## orthorhombic AgCd$_{4}$Pd$_{4}$ [Imm2]
MS-PBEl results
average DOS within approximately ±0.4 eV of the Fermi level: 0.300 states/eV per atom

## Mg2Au3Ag2Hg2 [Cm]
PBEsol results
ΔE$_{f}$: -0.27 eV per atom

## hexagonal GST147 [P$\bar{3}$m1], Na substitutional on Sb ($\mathrm{Na_{Sb}}$) (site 2 of 2), 1 in 16
rVV10 results
remark: doubtful
substitution energy: -0.63 eV

## InGa4PSb4 [R3m], neutral In-on-Sb antisite (site 2 of 4), 30-atom cell, from the pure elements
HSE06 results
remark: doubtful: it includes the strain energy of another functional's geometry
formation enthalpy: 1.82 eV

## monoclinic IrMo$_{3}$Pt$_{2}$ [P2/m], (001) facet, 13.3 Å film
r2SCAN results
computed band gap: 0.00 eV

## cubic CoPt$_{3}$ [Pm$\bar{3}$m], (111) facet, 6.6 Å film
HSE06 results
total magnetic moment per atom: 0.85 μB/atom

## InGeS3 [C2/m]
rVV10 results
lowest zone-center optical phonon frequency (negative if imaginary): 29.97 cm⁻¹

## tetragonal AcAsOZn [P4/nmm], (100) facet, 8.3 Å film
HSE06 results
ionization potential: 3.95 eV

## Mg4La2AuAg [Amm2], (110) surface, 6.0 Å film
r2SCAN results
surface formation energy: 1.10 J m⁻²

## cubic tungstic oxide, Cu substitutional on W ($\mathrm{Cu_{W}}$), 25% Cu
r2SCAN results
cell parameter a: 3.782 Å
mean dopant-site bond length (CN = 6): 1.917 Å
change in cell volume per atom: -1.119 %

## monoclinic ordered Ga$_{0.625}$Al$_{0.375}$P$_{0.625}$As$_{0.375}$ [Pm]
r2SCAN results
cell parameter a: 7.938 Å
unit cell dimension b: 3.913 Å
lattice constant c: 11.13 Å

## orthorhombic Ag$_{2}$GeSTe$_{2}$ [Cmc2$_{1}$], (100) facet, 6.5 Å film
PBEsol results
ionization potential: 5.13 eV

## CoPd2 [Immm]
r2SCAN results
ν$_{VRH}$: 0.347
longitudinal sound velocity v$_{l}$ (polycrystalline): 4.843 km s⁻¹
polycrystalline transverse sound velocity: 2.341 km s⁻¹
Debye temperature from elastic constants: 325.7 K

## monoclinic Cu$_{2}$Pd$_{2}$Sn [C2/m], (010) facet, 8.0 Å film
HSE06 results
WF: 4.58 eV

## tetragonal AuPSr [I$\bar{4}$m2]
MACE-MPA-0 (machine-learned potential) results
C$_{44}$: 22.40 GPa
ν$_{VRH}$: 0.311
longitudinal sound velocity v$_{l}$ (polycrystalline): 3.556 km s⁻¹
polycrystalline transverse sound velocity: 1.863 km s⁻¹
Debye temperature from elastic constants: 216.0 K

## Ti2AlN [P63/mmc], Si substituting for Al, 12.5% Si
optB88-vdW results
average DOS within approximately ±0.4 eV of the Fermi level: 0.442 states/eV per atom

## tetragonal Ca$_{5}$In$_{4}$Zn [P4/mmm]
LDA results
average DOS within approximately ±0.2 eV of the Fermi level: 0.487 states/eV per atom

## IrO2 [P42/mnm], Na substituting for Ir, 1 in 8
PBEsol results
average DOS within approximately ±0.4 eV of the Fermi level: 0.526 states/eV per atom

## Tl2HgSnTe4 [I-42m], (100) surface, 16.8 Å film
r2SCAN+rVV10 results
ionization potential: 5.43 eV

## TiNbAu [P4/nmm], (001) surface, 9.2 Å film
r2SCAN results
WF: 4.53 eV

## tetragonal Al$_{2}$Au$_{7}$Mg [I4/mmm], (110) facet, 8.5 Å film
r2SCAN results
computed band gap: 0.00 eV

## hexagonal AsBaCu [P6$_{3}$/mmc], neutral As vacancy ($\mathrm{V_{As}}$), 24-atom cell, from the pure elements
r2SCAN results
formation enthalpy: 3.81 eV

## tetragonal Ba$_{2}$FO$_{3}$Y [P4/nmm], Rb substitutional on Ba ($\mathrm{Rb_{Ba}}$) (5-fold site), 1 in 8
r2SCAN results
cell parameter a: 4.370 Å
lattice constant c: 13.69 Å
mean dopant-site bond length (CN = 5): 2.891 Å
change in cell volume per atom: 0.363 %

## rhombohedral AuBaPd$_{2}$ [R$\bar{3}$m], (10$\bar{1}$0) facet, 5.3 Å film
PET-OMat-S (machine-learned potential) results
surface formation energy: 0.84 J m⁻²

## trigonal lithium hexafluorohafnate [P$\bar{3}$1m], neutral N interstitial ($\mathrm{N_{i}}$), 27-atom cell
HSE06 results
largest displacement of a host atom: 0.450 Å

## NiAl3 [Pnma], Sn substituting for Ni, 1 in 8
HSE06 results
average DOS within approximately ±0.4 eV of the Fermi level: 0.204 states/eV per atom

## tungstenite (tungsten(IV) sulfide) [P6$_{3}$/mmc]
HSE06+D3(BJ) results
computed largest spacing between adjacent energy levels near the Fermi level: 1.292 eV
computed energy of the lowest unoccupied state relative to the highest occupied state: 1.292 eV
expt.: band gap = 1.35 eV (indirect, bulk)

## cubic LiRhSnZr [F$\bar{4}$3m], (110) facet, 4.5 Å film
HISS+SOC results
ionization potential: 3.21 eV

## orthorhombic Cl$_{2}$F$_{2}$PdRb$_{2}$ [Cmmm], neutral interstitial Cl ($\mathrm{Cl_{i}}$), 28-atom cell
vdW-DF2 results
net magnetic moment of the simulation cell (spin only): 1 μB
largest atomic spin magnetic moment: 0.271 μB

## rhombohedral Ca$_{4}$Pt$_{3}$ [R$\bar{3}$m], neutral Ca vacancy ($\mathrm{V_{Ca}}$) (5-fold site), 28-atom cell, Pt-rich
SevenNet-l3i5 (machine-learned potential) results
formation enthalpy: 0.45 eV

## cubic AlFe$_{2}$Mn [F$\bar{4}$3m], neutral Fe vacancy ($\mathrm{V_{Fe}}$) (next to 4 Al and 4 Fe), 32-atom cell, from the pure elements
r2SCAN results
remark: doubtful: the cell may not be fully relaxed
formation enthalpy: 0.29 eV

## orthorhombic Cu$_{2}$O$_{3}$Sr [Cmmm], In substitutional on Sr ($\mathrm{In_{Sr}}$), 1 in 6
r2SCAN results
average DOS within approximately ±0.4 eV of the Fermi level: 0.310 states/eV per atom